{"formula": "O vacancy with 2 added H atoms near the amorphous Al2O3/amorphous InGaZnO4 interface", "case": "d_int = 1.4 Å (in a-Al2O3, from interface #2)", "xc": "r2SCAN meta-GGA", "remark": "one site in one model; a nearby site is lower; a lower state of another sort isn't counted; a lower structure may be missing; the passivant doesn't stay bonded at the defect; includes a wider rearrangement of the stack; an unsure charge correction; not checked against measurements", "binding energy (positive if bound) relative to 2 free H atoms (Fermi level at the VBM of amorphous InGaZnO4) [eV]": 8.63, "binding energy (positive if bound) relative to 2 free H atoms (Fermi level at mid-gap of amorphous InGaZnO4) [eV]": 7.12, "binding energy (positive if bound) relative to 2 free H atoms (Fermi level at the CBM of amorphous InGaZnO4) [eV]": 5.61}
{"formula": "monoclinic HfO2", "sg": "P2_1/c, No. 14", "case": "nearest-neighbor C_{O}–Ca_{Hf} pair, charge +2, at a 3-fold site of O, C1 symmetry, local vibrational mode: the highest of 2, mainly a stretch of O-C", "xc": "HSE06 at r2SCAN's lattice", "remark": "its lab check passed, but had no case like this", "harmonic wavenumber [cm-1]": 1371}
{"formula": "cubic Ta", "sg": "Im-3m, No. 229", "case": "substitutional Mo on the Ta site at the maximum of the generalized stacking fault energy (GSFE) curve for 1/2[1-11] slip on the (110) plane", "xc": "PBEsol on r2SCAN geometries", "remark": "not checked against measurements", "segregation energy (on the site nearest the fault plane, negative if bound) [eV]": 0.213, "segregation energy (on the lowest site near the fault, negative if bound) [eV]": 0.003}
{"formula": "densified non-crystalline SiO2", "case": "one He atom, diffusion bottleneck of a single cell, in an Si8O8 ring, centered 1.91 Å from the closest atom of the guest-free glass, closest contact d(He–O) = 2.16 Å", "xc": "PBE0-D3(BJ) on r2SCAN+rVV10 geometries", "remark": "not checked against measurements; the glass is a bond-switching model", "barrier to permeation (highest point of the easiest path through the glass, relative to the free gas) [eV]": 0.50, "barrier to diffusion (highest point of the easiest path through the glass, relative to the lowest site) [eV]": 0.55}